Computed values

compound  space group  system  theory  remark  result
In2Al3N2As3  R3m, #160  at p = 2 GPa  DFT (r2SCAN)  -  DOS within ~0.2 eV of E_F 0.065 states/eV per atom
Cd4Zn2S5Te  P3m1  -  PET-MAD-S 1.6+D3(BJ) (machine-learned potential)  -  shear modulus (VRH average) 18.12 GPa; isotropic Young's modulus in the Voigt–Reuss–Hill (VRH) scheme 49.44 GPa; second-order elastic constant C11 88.70 GPa; second-order elastic constant C12 46.58 GPa; second-order elastic constant C13 43.28 GPa; second-order elastic constant C33 103.1 GPa
AuCuSn2  P-3m1, #164  (0001) in-plane biaxial strain of -1.5%  DFT-PBEsol  -  a 4.161 Å; c-axis length 16.02 Å; crystallographic density D_x 10.33 g/cm^3; mean nearest-neighbor separation 2.655 Å; shortest Au nearest-neighbour distance 2.649 Å; longest Au–X distance (X = first-shell neighbor) 2.900 Å
Ta2CN  Imm2  Imm2 order with 62% unlike pairs  DFT-PBEsol  -  DOS within ~0.4 eV of E_F 0.500 states/eV per atom
TiPt2Se6  P-3m1, #164  (0001) in-plane biaxial strain of +2.4%  PBE+D3(BJ)  -  strain energy per atom 11.66 meV per atom; direction-averaged in-plane stress σ_ip (positive for tension) 3.735 GPa
lithium tetrabromogallate  -  2D form  DFT-PBEsol  -  valence band maximum below the vacuum level 7.0 eV
ordered Ba0.5Ca0.5TiO3  Amm2, #38  -  DFT-PBE  without LO-TO splitting  highest Γ-point phonon frequency 725 cm-1
CuAlSSe  R3m, #160  (11-20) in-plane biaxial strain of -0.75%  DFT-PBE  -  lowest q = 0 optical phonon frequency ν_opt (minus sign if imaginary) 54.89 cm-1